Simulation summary

- CaN8Sr3Zr4 (C2/m, No. 12): MACE-MPA-0 (machine-learned potential) (remark: doubtful: the cell and its end members may not have kept one structure) mixing energy relative to CaZrN2 and SrZrN2 in the Imma structure 32.98 meV per atom